{"formula": "Al₇InN₈", "sg": "Cm", "case": "arsenic interstitial defect, an ordered alloy", "xc": "HSE06", "shortest As–N bond length, q = +3 [Å]": 1.86, "shortest As–N bond length, q = +1 [Å]": 1.73, "shortest As–N bond length, q = 0 [Å]": 1.79, "shortest As–N bond length, q = -1 [Å]": 1.86}
{"formula": "silicon carbodiimide nitride", "sg": "Aea2", "case": "carbon-site arsenic", "xc": "r2SCAN", "remark": "this charge state isn't settled", "shortest As–N bond length, q = -3 [Å]": 1.72, "As off-site displacement, q = -3 [Å]": 0.98}
{"formula": "YAl3N4", "sg": "Cm", "case": "As on Al's site, an ordered alloy, on the 2a site with 4 N neighbours at a mean 1.96 Å", "xc": "r2SCAN", "shortest As–N bond length, q = +2 [Å]": 1.82, "As off-site displacement, q = +2 [Å]": 0.12, "shortest As–N bond length, q = 0 [Å]": 1.89, "As off-site displacement, q = 0 [Å]": 0.23, "shortest As–N bond length, q = -2 [Å]": 2.09, "As off-site displacement, q = -2 [Å]": 0.51}